Calculated properties

When Cs$_2$KInCl$_6$ (R$\bar{3}$) is calculated with BLYP (remark: doubtful: the cell and its end members may not have kept one structure), the energy of mixing ΔE$_{mix}$ (reference states: K$_3$InCl$_6$ and Cs$_3$InCl$_6$, both in space group R$\bar{3}$) is -13.78 meV per atom.